We ran r²SCAN on MgHgO<sub>2</sub> (R-3m) (under uniaxial strain of +2% in the [1-100] direction) and found that its V/N is 14 A^3/atom. When Ba<sub>2</sub>AuTlO<sub>4</sub> (P4/mmm) is calculated with GGA-PBEsol (remark: without LO-TO splitting), the maximum zone-center phonon frequency (no LO-TO splitting) is 655 1/cm. When Cs2Cu2Cl2IBr (Amm2) is calculated with r²SCAN (remark: without LO-TO splitting), the maximum zone-center phonon frequency (no LO-TO splitting) is 242 1/cm. We ran r²SCAN on MgHfRuRh (F-43m) and found that its e-ph coupling constant is 0.236 and its electronic MFP λ<sub>e</sub> (T = 300 K) is 12.25 nm. When Ca2AuCu3 (Cm) is calculated with r²SCAN, the electronic density of states near the Fermi level (within about 0.2 eV) is 0.358 states/eV per atom, the direction-averaged Drude plasma frequency is 4.954 eV and the mean ρ<sub>0</sub> × λ over crystal directions is 14.98 10⁻¹⁶ Ω m². We ran rev-vdW-DF2 on Pb2SnBr6 (R-3m) and found that its ΔH<sub>f</sub> is -1.1 eV/atom. When K<sub>2</sub>NaSb (F-43m) is calculated with GGA-PBEsol, the calculated E<sub>g</sub>^dir is 0.780 eV. We ran LDA on TaNbV (Imma) and found that its V/N is 16 A^3/atom.